Simulation summary

AsGaN<sub>4</sub>Sr<sub>2</sub> (space group P4mm, no. 99)
functional: DFT-PBE
remark: doubtful: it includes the strain energy of another functional's geometry
E<sub>form</sub>: -0.46 eV per atom

CoHfNiSi<sub>2</sub> (space group I-4m2, no. 119)
functional: DFT-PBE
magnetic moment per atom: 0.16 μ_B/atom

Mn<sub>2</sub>STe (space group R-3m, no. 166), uniaxial strain ε = +1.2% along [0001]
functional: DFT-PBEsol
mean Fermi velocity ⟨v<sub>F</sub>⟩: 2.132 10⁵ m/s
largest atomic spin magnetic moment: 3.713 Bohr magnetons
E(ε) − E(0): 0.490 meV/atom
stress along the uniaxial loading direction (positive for tension): 0.747 GPa

S<sub>10</sub>Ta<sub>3</sub>V (space group P4mm, no. 99), under 2 GPa pressure
functional: DFT-PBE
magnetic moment per atom: 0.05 μ_B/atom

SiGe (space group P3m1), +2.4% biaxial strain in the (0001) plane
functional: DFT-PBEsol
E(ε) − E(0): 14.16 meV/atom
average in-plane normal stress (+ tensile, − compressive): 4.243 GPa

CuLiNa<sub>2</sub>Se<sub>2</sub> (space group P-6m2, no. 187), biaxially strained by +0.5% in the (0001) plane
functional: SevenNet-l3i5 (machine-learned potential)
mean atomic volume: 20.4 Å3/atom

HfZr2TiO8 (space group Pmm2)
functional: SevenNet-l3i5+D3(BJ) (machine-learned potential)
mean atomic volume: 11.0 Å3/atom

AlGaIn2O6 (space group #8)
functional: DFT-PBEsol
average electron effective mass: 0.21 mₑ

GdLuO<sub>3</sub> (space group P3m1, no. 156)
functional: MACE-MPA-0 (machine-learned potential)
B<sub>0</sub>: 152 GPa

GeSi<sub>2</sub>Sn (space group R3m, no. 160), uniaxial strain ε = -0.5% along [0001]
functional: PET-MAD-S 1.6 (machine-learned potential)
mean atomic volume: 24.1 Å3/atom

PbZnBiCl (space group P-6m2), on the lattice of PbZnBiBr
functional: rev-vdW-DF2
computed E<sub>gap</sub>: 0.00 eV

BiGaO<sub>3</sub> (space group R-3, no. 148), in the BiInO<sub>3</sub> lattice
functional: HSE06@PBE
computed E<sub>gap</sub>: 2.46 eV

AlN<sub>8</sub>Sc<sub>7</sub> (space group Cm, no. 8), in the In<sub>7</sub>AlN<sub>8</sub> lattice
functional: DFT-HSE06
computed E<sub>gap</sub>: 4.10 eV

HfV<sub>2</sub>W<sub>2</sub>Zr (space group Pmma, no. 51)
functional: DFT (LDA)
mean atomic volume: 16.5 Å3/atom

Ti5Al2C3 (space group R-3m), +3% biaxial strain in the (0001) plane, other dimensions held
functional: DFT-r2SCAN
density of states N(E) averaged over approximately E<sub>F</sub> ± 0.2 eV: 0.299 states/eV per atom
E(ε) − E(0): 29.15 meV/atom
average in-plane normal stress (+ tensile, − compressive): 11.25 GPa

Cd<sub>2</sub>ClP (space group P4mm, no. 99)
functional: DFT (LDA)
average electron effective mass: 0.23 mₑ